Calculated properties

According to DD-PBE0 on HSE06 geometries, the vacancy-carbon pair (VO–CO) in o-HfO2 (Pca2_1) (charge +1, spin 1/2, on the O site with 4 Hf at a mean 2.18 Å and the O site with 4 Hf at a mean 2.18 Å, about C1 symmetry, nucleus: Hf with 5 O at 2.04 to 2.20 Å and 1 C at 2.18 Å, 2.18 Å from the atom with the most spin) (remark: this charge is never the stable one; the electron may be partly the host's own; the isotropic part lacks core polarization) has an isotropic hyperfine coupling constant of ¹⁷⁷Hf of -22.3 MHz and an axial part (A∥ − A_iso)/2 of the ¹⁷⁷Hf hyperfine tensor of 1.01 MHz.